FrRb$_2$TaO$_4$ in I$\bar{4}$2m
functional: r2SCAN+D3(BJ)-ATM
mean clamped-ion dielectric constant: 2.739
mean long-wavelength refractive index: 1.655
Δn (n$_e$ − n$_o$): -0.002

MnNiPdO6 in P312
functional: B3LYP
largest atomic spin magnetic moment: 2.723 Bohr magnetons